{"formula": "CoNi3Mn4", "sg": "Im-3m", "xc": "AM05", "net moment [μB per atom]": 2.26}
{"formula": "LaIrGe2", "sg": "Cmcm", "case": "(001)-oriented surface, t_film = 8.7 Å", "xc": "HSE06", "remark": "doubtful: it includes the strain energy of another functional's geometry", "surface energy [J/m²]": 1.17}